First-principles data

At the HSE06 without spin-orbit coupling, at 300 K level, InAl2As3 (Cmc2_1, #36) (carriers: holes) shows a m*_DOS,h (HSE06, w/o SOC) of 1.09 mₑ.